Q: What does MACE-MPA-0+D3(BJ) (machine-learned potential) give for Si2GeO6 (C2)?
A: The energy of mixing from SiO2 and GeO2 in the P3221 structure is 7.184 meV/atom.